r2SCAN+rVV10 predicts that Rh2SnTe2 in P63/mmc has an E_form of -0.42 eV/atom.
HSE06 hybrid DFT predicts that Tc2MnCaO6 in R3 has a max. atomic moment of 4.21 Bohr magnetons and a magnetization of 0.51 T.
HSEsol gives AgK2P in Cmcm an E_form of -0.38 eV/atom.
r2SCAN+D4 predicts that P2Cl4 (diphosphorus tetrachloride) in P-1 has an E_form of -0.72 eV/atom.
r2SCAN meta-GGA predicts that NiMo2O7 in C2/c (remark: the magnetic order is undecided) has a max. atomic moment of 1.63 Bohr magnetons, a magnetization of 0.21 T and a ferromagnetic stabilization energy relative to the lowest competing magnetic order of -0.3 meV per magnetic atom.
r2SCAN+U predicts that CrAlMgO4 in P-4m2 has a magnetic moment per atom of 0.00 μ_B/atom.
HSE06 hybrid DFT gives W5Ba10Na6O28 in I-4 a magnetic moment per atom of 0.00 μ_B/atom.
r2SCAN meta-GGA gives Rh3RuMn3Hf in R-3m a magnetic moment per atom of 1.58 μ_B/atom.